Computed values

## bare W(110) surface, dicarbonyl(methylcyclopentadienyl)(nitrosyl)molybdenum adsorbed on a full inhibitor layer of bis(dimethylamino)dimethylsilane (bound by SiMe2(NMe2)2 → SiC4H12N* + C2H6N*; 1.3 per nm²), less one molecule per cell,, cell footprint 1.48 nm²
r2SCAN+rVV10 results
nearest-neighbour distance from the molecule's N to surface W: 2.06 Å
nearest-neighbour distance from the molecule's C to surface W: 2.10 Å
nearest-neighbour distance from the molecule's Mo to surface W: 2.69 Å
z(Mo, precursor) − z(top heavy atom, undisturbed layer): -1.3 Å
net QTAIM (Bader) charge of the adsorbed species: -2.51 e